solution-phase reaction SiF(SiH3)3 + H2O2 → SiF(SiH3)2(OSiH3) + H2O (solvent: water), non-ionized species at 1 mol·L⁻¹ in pure water, solvent not modeled explicitly
functional: r2SCAN-D4/SMD//B3LYP-D4
remark: checked against only a few measurements
Gibbs free energy change for the reaction at 25 °C: -504.8 kJ/mol

solution-phase reaction HF + SiF3(SnH3) → SiF4 + SnH4 (solvent: water), non-ionized species at 1 mol·L⁻¹ in pure water, solvent not modeled explicitly
functional: LC-ωPBE-D3(BJ)/SMD//B3LYP-D4
remark: checked against only a few measurements; the continuum hydrates HF too weakly
Gibbs free energy change for the reaction at 25 °C: -97.9 kJ/mol

the aqueous reaction Si(CH3)(OCH3)2(CH2OC(O)(C(CH3)(=CH2))) + H2O → Si(OH)(CH3)(OCH3)(CH2OC(O)(C(CH3)(=CH2))) + CH3OH, undissociated molecules at 1 mol/L in pure water, no explicit solvent
functional: DLPNO-CCSD(T)/CBS//B3LYP-D4 plus ωB97M-V/SMD solvation
remark: checked against only a few measurements
Gibbs free energy change for the reaction at 25 °C: -8.5 kJ/mol

solution-phase reaction HF + SiCl(OH)3 → HCl + SiF(OH)3 (solvent: water), non-ionized species at 1 mol·L⁻¹ in pure water, solvent not modeled explicitly
functional: LC-ωPBE-D3(BJ)/SMD//B3LYP-D4
remark: checked against only a few measurements; the continuum hydrates HF too weakly
Gibbs free energy change for the reaction at 25 °C: -41.1 kJ/mol

conversion of H2SO4 and In(OH)2(PH2)(H2O) to S(O)2(OH)(OIn(OH)2(H2O)) and PH3 in aqueous medium, non-ionized species at 1 mol·L⁻¹ in pure water, solvent not modeled explicitly
functional: ωB97M-V/C-PCM//B3LYP-D4
remark: checked against only a few measurements
Gibbs free energy change for the reaction at 25 °C: -38.2 kJ/mol

reaction HCl + Nb(O)(OH)2(ONb(O)(OH)2) → Nb(O)Cl(OH)2 + Nb(O)(OH)3 in aqueous solution, non-ionized species at 1 mol·L⁻¹ in pure water, solvent not modeled explicitly
functional: PBE0-D3(BJ)/SMD//B3LYP-D4
remark: checked against only a few measurements
Gibbs free energy change for the reaction at 25 °C: -19.9 kJ/mol

the aqueous reaction H2O + H4O7Si4 (SMILES O[Si]12O[SiH]3O[SiH](O[SiH](O3)O1)O2) → H6O8Si4 (SMILES O[SiH]1O[SiH]2O[SiH](O1)O[Si](O)(O)O2), undissociated molecules at 1 mol/L in pure water, no explicit solvent
functional: PBE0-D3(BJ)/SMD//B3LYP-D4
remark: checked against only a few measurements
Gibbs free energy change for the reaction at 25 °C: -48.8 kJ/mol

the aqueous reaction Si(CH3)3(NHSi(NH2)3) + H3PO4 → Si(CH3)3(NH2) + Si(NH2)3(OP(O)(OH)2), undissociated molecules at 1 mol/L in pure water, no explicit solvent
functional: ωB97M-V/C-PCM//B3LYP-D4
remark: checked against only a few measurements
Gibbs free energy change for the reaction at 25 °C: -68.8 kJ/mol

solution-phase reaction H2O + GeH(GeH3)2(SiH3) → GeH(OH)(GeH3)2 + SiH4 (solvent: water), non-ionized species at 1 mol·L⁻¹ in pure water, solvent not modeled explicitly
functional: ωB97M-V/SMD//B3LYP-D4
remark: checked against only a few measurements
Gibbs free energy change for the reaction at 25 °C: 0.7 kJ/mol
ΔE_rxn (electronic): 19.9 kJ/mol

solution-phase reaction HCl + Si(OH)2(SiH3)2 → SiCl(OH)2(SiH3) + SiH4 (solvent: water), non-ionized species at 1 mol·L⁻¹ in pure water, solvent not modeled explicitly
functional: r2SCAN-D4/SMD//B3LYP-D4
remark: checked against only a few measurements
Gibbs free energy change for the reaction at 25 °C: -117.3 kJ/mol

the aqueous reaction H2O2 + Si(OH)2(GeH3)2 → H2O + Si(OH)2(GeH3)(OGeH3), undissociated molecules at 1 mol/L in pure water, no explicit solvent
functional: DLPNO-CCSD(T)/CBS//B3LYP-D4 plus ωB97M-V/SMD solvation
remark: checked against only a few measurements
Gibbs free energy change for the reaction at 25 °C: -476.9 kJ/mol

reaction H2O2 + Si(OH)3(OSiF(OH)2) → SiF(OH)2(OOH) + Si(OH)4 in aqueous solution, non-ionized species at 1 mol·L⁻¹ in pure water, solvent not modeled explicitly
functional: DLPNO-CCSD(T)/CBS//B3LYP-D4 plus ωB97M-V/SMD solvation
remark: checked against only a few measurements
Gibbs free energy change for the reaction at 25 °C: 33.0 kJ/mol

solution-phase reaction CH3C(O)OOH + Si2H6 → CH3COOH + SiH3(OSiH3) (solvent: water), non-ionized species at 1 mol·L⁻¹ in pure water, solvent not modeled explicitly
functional: LC-ωPBE-D3(BJ)/SMD//B3LYP-D4
remark: checked against only a few measurements
Gibbs free energy change for the reaction at 25 °C: -495.3 kJ/mol

aqueous reaction Si(OH)2(OSiH3)(C(CH3)3) + H2O → Si(OH)3(C(CH3)3) + SiH3(OH), non-ionized species at 1 mol·L⁻¹ in pure water, solvent not modeled explicitly
functional: ωB97M-V/SMD//B3LYP-D4
remark: checked against only a few measurements
Gibbs free energy change for the reaction at 25 °C: 6.2 kJ/mol
ΔE_rxn (electronic): 21.6 kJ/mol

solution-phase reaction CH3C(O)OOH + Si(GeH3)4 → CH3COOH + Si(GeH3)3(OGeH3) (solvent: water), non-ionized species at 1 mol·L⁻¹ in pure water, solvent not modeled explicitly
functional: PBE0-D3(BJ)/SMD//B3LYP-D4
remark: checked against only a few measurements
Gibbs free energy change for the reaction at 25 °C: -378.5 kJ/mol

solution-phase reaction HBr + S(GeH3)(GeH2OH) → GeH2Br(OH) + SH(GeH3) (solvent: water), non-ionized species at 1 mol·L⁻¹ in pure water, solvent not modeled explicitly
functional: PBE0-D3(BJ)/SMD//B3LYP-D4
remark: checked against only a few measurements
Gibbs free energy change for the reaction at 25 °C: -36.8 kJ/mol

solution-phase reaction Si(OH)(CH3)(SiH3)2 + H2O2 → Si(OH)(CH3)(SiH3)(OSiH3) + H2O (solvent: water), non-ionized species at 1 mol·L⁻¹ in pure water, solvent not modeled explicitly
functional: LC-ωPBE-D3(BJ)/SMD//B3LYP-D4
remark: checked against only a few measurements
Gibbs free energy change for the reaction at 25 °C: -523.4 kJ/mol

aqueous reaction CH3C(O)OOH + SiF3(Si(SiH3)3) → CH3COOH + SiF3(OSi(SiH3)3), non-ionized species at 1 mol·L⁻¹ in pure water, solvent not modeled explicitly
functional: DLPNO-CCSD(T)/CBS//B3LYP-D4 plus ωB97M-V/SMD solvation
remark: checked against only a few measurements
Gibbs free energy change for the reaction at 25 °C: -510.7 kJ/mol

solution-phase reaction Si(OH)3(CH2CH3) + HF → CH3(CH3) + SiF(OH)3 (solvent: water), non-ionized species at 1 mol·L⁻¹ in pure water, solvent not modeled explicitly
functional: DLPNO-CCSD(T)/CBS//B3LYP-D4 plus ωB97M-V/SMD solvation
remark: checked against only a few measurements; the continuum hydrates HF too weakly
Gibbs free energy change for the reaction at 25 °C: -142.8 kJ/mol

solution-phase reaction HF + GeF3(SiH3) → GeF4 + SiH4 (solvent: water), non-ionized species at 1 mol·L⁻¹ in pure water, solvent not modeled explicitly
functional: ωB97M-V/C-PCM//B3LYP-D4
remark: checked against only a few measurements
Gibbs free energy change for the reaction at 25 °C: 12.2 kJ/mol

the aqueous reaction H2O + GeF3(SnH3) → GeF3(OH) + SnH4, undissociated molecules at 1 mol/L in pure water, no explicit solvent
functional: DLPNO-CCSD(T)/CBS//B3LYP-D4 plus ωB97M-V/SMD solvation
remark: checked against only a few measurements
Gibbs free energy change for the reaction at 25 °C: 48.6 kJ/mol

reaction HCl + Sn(OH)3(OIn(OH)2(H2O)) → InCl(OH)2(H2O) + Sn(OH)4 in aqueous solution, non-ionized species at 1 mol·L⁻¹ in pure water, solvent not modeled explicitly
functional: LC-ωPBE-D3(BJ)/SMD//B3LYP-D4
remark: checked against only a few measurements
Gibbs free energy change for the reaction at 25 °C: -87.7 kJ/mol

solution-phase reaction H2O + GeCl2(OH)(OGeH3) → GeH3(OH) + GeCl2(OH)2 (solvent: water), non-ionized species at 1 mol·L⁻¹ in pure water, solvent not modeled explicitly
functional: DLPNO-CCSD(T)/CBS//B3LYP-D4 plus ωB97M-V/SMD solvation
remark: checked against only a few measurements
Gibbs free energy change for the reaction at 25 °C: 1.7 kJ/mol

solution-phase reaction H2O2 + Si(SiH3)4 → H2O + Si(SiH3)3(OSiH3) (solvent: water), non-ionized species at 1 mol·L⁻¹ in pure water, solvent not modeled explicitly
functional: PBE0-D3(BJ)/SMD//B3LYP-D4
remark: checked against only a few measurements
Gibbs free energy change for the reaction at 25 °C: -438.6 kJ/mol

solution-phase reaction HF + Si(NH2)4 → NH3 + SiF(NH2)3 (solvent: water), non-ionized species at 1 mol·L⁻¹ in pure water, solvent not modeled explicitly
functional: PBE0-D3(BJ)/SMD//B3LYP-D4
remark: checked against only a few measurements; the continuum hydrates HF too weakly
Gibbs free energy change for the reaction at 25 °C: -93.3 kJ/mol

solution-phase reaction HCl + Si(OH)3(NHSiH3) → SiH3(NH2) + SiCl(OH)3 (solvent: water), non-ionized species at 1 mol·L⁻¹ in pure water, solvent not modeled explicitly
functional: LC-ωPBE-D3(BJ)/SMD//B3LYP-D4
remark: checked against only a few measurements
Gibbs free energy change for the reaction at 25 °C: -25.6 kJ/mol

solution-phase reaction SiHF(SiH3)2 + H2O2 → SiHF(SiH3)(OSiH3) + H2O (solvent: water), non-ionized species at 1 mol·L⁻¹ in pure water, solvent not modeled explicitly
functional: ωB97M-V/C-PCM//B3LYP-D4
remark: checked against only a few measurements
Gibbs free energy change for the reaction at 25 °C: -529.8 kJ/mol

solution-phase reaction CH3C(O)OOH + GeH2(OH)(GeH3) → CH3COOH + GeH(OH)2(GeH3) (solvent: water), non-ionized species at 1 mol·L⁻¹ in pure water, solvent not modeled explicitly
functional: DLPNO-CCSD(T)/CBS//B3LYP-D4 plus ωB97M-V/SMD solvation
remark: checked against only a few measurements
Gibbs free energy change for the reaction at 25 °C: -389.1 kJ/mol

reaction HBr + Hf(OH)3(OHf(OH)3) → HfBr(OH)3 + Hf(OH)4 in aqueous solution, non-ionized species at 1 mol·L⁻¹ in pure water, solvent not modeled explicitly
functional: ωB97M-V/SMD//B3LYP-D4
remark: checked against only a few measurements
Gibbs free energy change for the reaction at 25 °C: -34.9 kJ/mol
ΔE_rxn (electronic): -25.0 kJ/mol

the aqueous reaction HBr + Ti(OH)3(NHTi(OH)3) → Ti(OH)3(NH2) + TiBr(OH)3, undissociated molecules at 1 mol/L in pure water, no explicit solvent
functional: PBE0-D3(BJ)/SMD//B3LYP-D4
remark: checked against only a few measurements
Gibbs free energy change for the reaction at 25 °C: -113.4 kJ/mol

W(O)2(OH)(OW(O)2(OH)) + H2O → 2 W(O)2(OH)2 in water, non-ionized species at 1 mol·L⁻¹ in pure water, solvent not modeled explicitly
functional: PBE0-D3(BJ)/SMD//B3LYP-D4
remark: checked against only a few measurements
Gibbs free energy change for the reaction at 25 °C: 3.6 kJ/mol

aqueous reaction H4O6Si4 (SMILES O1[SiH]2O[SiH]3O[SiH]1O[SiH](O2)O3) + H3PO4 → H7O10PSi4 (SMILES O=P(O)(O)O[SiH]1O[SiH]2O[SiH](O)O[SiH](O2)O1), non-ionized species at 1 mol·L⁻¹ in pure water, solvent not modeled explicitly
functional: ωB97M-V/SMD//B3LYP-D4
remark: checked against only a few measurements
Gibbs free energy change for the reaction at 25 °C: -50.8 kJ/mol
ΔE_rxn (electronic): -100.1 kJ/mol